First-principles data

With DFT (r2SCAN), we obtain for Cu2In (space group Cmcm) a lowest q = 0 optical phonon frequency ν_opt (minus sign if imaginary) of 79.49 cm⁻¹.
With r2SCAN+D3(BJ), we obtain for VO2 (space group P63/mmc) a lowest q = 0 optical phonon frequency ν_opt (minus sign if imaginary) of 35.19 cm⁻¹.
Calculations on orthorhombic SnZn3Se2Te2 (space group No. 38) with DFT (LDA) yield a lowest q = 0 optical phonon frequency ν_opt (minus sign if imaginary) of 30.52 cm⁻¹.
Calculations on hexagonal BaZnGe (space group No. 194) (+1.6% isotropic strain within the (0001) plane) with hybrid DFT (HSE06) (remark: without LO-TO splitting) yield a highest Γ-point phonon frequency of 178 cm⁻¹.
With PET-OMAD-S (machine-learned potential), we obtain for tetragonal Ga4AlP5 (space group No. 82) a polycrystalline shear modulus in the Voigt-Reuss-Hill approximation of 44.38 GPa, an aggregate Young's modulus Y (VRH) of 112.2 GPa, an elastic stiffness constant C11 of 129.3 GPa, an elastic stiffness constant C12 of 49.17 GPa, an elastic stiffness constant C13 of 59.44 GPa and an elastic stiffness constant C33 of 119.3 GPa.
Calculations on orthorhombic Nb5Pt3 (space group No. 65) with DFT (PBEsol) yield a lowest q = 0 optical phonon frequency ν_opt (minus sign if imaginary) of 67.26 cm⁻¹.
Calculations on monoclinic MgCd2HgSSe3 (space group No. 6) with DFT (PBEsol) yield a formation energy of -0.65 eV atom⁻¹.
With DFT (r2SCAN), we obtain for orthorhombic Hf2NbAlC4 (space group No. 47) a formation energy of -0.64 eV atom⁻¹.